Compound & Space group & Functional & Enthalpy of formation [eV atom⁻¹] \\
\hline
zirconium tantalum carbide (ZrTaC$_2$) & Imma, orthorhombic & PW91 & -0.9 \\
GeHf5N8 & I-4 & r2SCAN meta-GGA & -1.4 \\
ordered Cd$_{0.5}$Zn$_{0.5}$O & P4/mmm, tetragonal & MACE-MPA-0 (machine-learned potential) & -1.2 \\
ordered In$_{0.5}$Ga$_{0.5}$S & P$\bar{6}$m2, hexagonal & PBE+D3(BJ) & -0.6 \\
cesium rubidium thallium chloride (CsRbTl$_2$Cl$_6$) & F$\bar{4}$3m, cubic & PET-OMat-S (machine-learned potential) & -1.5 \\
ordered Sn$_{0.5}$Ge$_{0.5}$Se & P4/mmm, tetragonal & DFT (PBEsol) & -0.3 \\
mercury lead telluride (HgPbTe$_2$) & P$\bar{4}$m2, tetragonal & DFT-LDA & -0.1 \\
lead antimonide (PbSb) & I$\bar{4}$m2, tetragonal & MACE-MPA-0 (machine-learned potential) & 0.1 \\